Simulation summary

When trigonal Al4CO3Ti8 (space group P-3m1) is calculated with r2SCAN, the worst-axis resistivity scaling figure of merit ρ_0 × λ is 82.6 ×10⁻¹⁶ Ω m².